formula	space group	system	functional	result
CuVCl4	#10	-	r2SCAN+U+rVV10	E_exf 13.4 meV/Å^2; energy per atom required to isolate a layer from the bulk 49 meV atom⁻¹; exfoliation energy for a more favorable stacking order 13.9 meV/Å^2; monolayer DOS at E_F 0.58 per eV per atom
K(NH3)2NH2	#20	(100) facet, 2 H termination above 2 H, N, 2 H, 2 N, 2 H and 2 K, from the bulk band edges	hybrid DFT (HSE06)	ionization energy 5.1 eV